Calculated properties

Q: What does r2SCAN give for rhombohedral ordered In0.25Ga0.75N [No. 160] (+3% shear strain between [0001] and [1-100])?
A: The mean distance to the nearest neighbour is 1.962 Å, the shortest distance from In to its first shell of neighbours is 2.082 Å and the longest distance from In to its first shell of neighbours is 2.174 Å.